We ran r²SCAN on interstitial H near the interface of SiO2 on 4H-SiC(1-100) (0.9 Å into the amorphous SiO2 from interface 1, bonded to 1 O at charge +1, bonded to 1 O at charge -1) (remark: one site in one model; the H stays a proton, with its electrons on the stack's own atoms; the same calculation in HSE06 missed its lab check) and found that its (+1/-1) charge transition level above the VBM of 4H-SiC is 1.18 eV.